Computed values

* Zr$_4$AgAl$_3$ (Pmmm): PET-OMAD-S (machine-learned potential) compression modulus 107 GPa
* TlGaPBi (Cc): MACE-MPA-0 (machine-learned potential) compression modulus 43 GPa
* Sn$_8$CSi (I$\bar{4}$): DFT (PBEsol) compression modulus 54 GPa
* ordered Ag$_2$PdGa$_{0.5}$Al$_{0.5}$ (P$\bar{6}$m2): SevenNet-l3i5 (machine-learned potential) compression modulus 105 GPa
* NaLiBe2P2 (P-3m1): DFT (PBEsol) compression modulus 55 GPa
* AgScS$_2$ (P$\bar{4}$m2): BEEF-vdW compression modulus 50 GPa
* ordered MgHf$_{0.5}$Zr$_{0.5}$N$_2$ (P2/m): PET-OMat-S (machine-learned potential) compression modulus 175 GPa
* Sc$_2$N (P$\bar{3}$m1): SevenNet-l3i5 (machine-learned potential) compression modulus 110 GPa
* In7AlN4P4 (P3m1): DFT (PBEsol) compression modulus 89 GPa
* ordered CaZn$_2$Al$_{1.5}$Ga$_{0.5}$ (C222): r2SCAN meta-GGA compression modulus 68 GPa
* CaPd$_2$Sn (R$\bar{3}$m): HSE06 hybrid DFT compression modulus 52 GPa
* SnMo$_3$Se$_8$ (R$\bar{3}$): MACE-MPA-0 (machine-learned potential) compression modulus 82 GPa
* Ru$_2$CoAl$_3$ (P4/mmm): HSE06 hybrid DFT compression modulus 214 GPa
* HfTaGe (Ima2): DFT (PBEsol) compression modulus 176 GPa
* CaAgYZn (P4mm): PET-OMat-S (machine-learned potential) compression modulus 45 GPa
* Li$_3$AgCl$_4$ (R3m): PET-OMat-S (machine-learned potential) compression modulus 24 GPa